Crystal; Space group; System; Theory; Remark; Result; measured
orthorhombic K2AuAgO4; Amm2, orthorhombic; -; r²SCAN+D3(BJ)-ATM; -; average electron effective mass 1.13 mₑ; -
(10-10)-oriented hexagonal ScZr2Zn6 surface; P6/mmm, hexagonal; 12.8 Å thick; r²SCAN+rVV10; -; density of states within about 0.2 eV of the Fermi energy 0.904 states/eV per atom; -
rhombohedral Rb3PoH; R-3m, rhombohedral; neutral O interstitial defect, 35 atoms/cell; DFT-r2SCAN; -; largest displacement of a host atom 0.229 Å; -
Ge3Si; Pmc21; (010) surface, 6.9 Å film, hydrogen-capped; DFT-r2SCAN; -; VBM depth below vacuum 4.61 eV; -
trigonal Ba3FeSb2O6; P-3m1, trigonal; -; DFT-HSE06; not the ground state; "density of states within about 0.4 eV of the Fermi energy 0.191 states/eV per atom; spin polarization near E_F 13.70 %; largest atomic spin magnetic moment 3.560 μB"; -
(110)-oriented L21 MgNi2Sb surface; -; 10.8 Å thick; DFT-PBEsol; -; vacuum work function 4.10 eV; -
monoclinic NaBaBO3; C2/m, monoclinic; N replacing O (site 1 of 2), 1 of 24 replaced; r²SCAN+D4; -; "net spin magnetisation per cell 1 μB; largest atomic spin magnetic moment 0.485 μB"; -
Au5CuSn6; P-31m; -; SevenNet-0 (machine-learned potential); -; E_f -0.16 eV atom⁻¹; -
rhombohedral Cr2AlC; R3m, rhombohedral; vanadium replacing Cr (site 2 of 2), 1 of 14 replaced; MACE-MPA-0 (machine-learned potential); -; substitution energy E_sub -0.66 eV; -
hexagonal Pd3B; P6322, hexagonal; -; WC; -; density of states within about 0.4 eV of the Fermi energy 0.374 states/eV per atom; -
LaSF; P-6m2; -; DFT-HSE06; -; calculated E_g^dir 2.550 eV; LaSF (tetragonal, PbFCl type, P4/nmm): optical gap 3.0 eV (diffuse reflectance)
tetragonal SnSi3O8; P-4m2, tetragonal; -; rigid-ion Morse (force field); -; highest Γ-point phonon frequency of the simulation cell 1081 cm-1; -